1. CdAlSbTe (R3m): r2SCAN+rVV10 crystal density 4.96 g/cm^3, E_compound − E_competing phases 202 meV atom⁻¹, E_coh 2.76 eV/atom, total DOS at the Fermi energy 0.14 per eV per atom
2. Sr3In2(PO4)4 (P2_1/c): HSE06 cell volume per atom 13.8 Å3/atom
3. Ba3Sb2O (Pbam), (010) face: r2SCAN+rVV10 surface energy 0.58 J/m^2
4. Fe3N (C2221): r2SCAN crystal density 7.21 g/cm^3, E_compound − E_competing phases 76 meV atom⁻¹, E_coh 4.71 eV/atom, total DOS at the Fermi energy 0.44 per eV per atom; vs lab value: Fe3N (P6322): density 7.353 g/cm³ (X-ray density)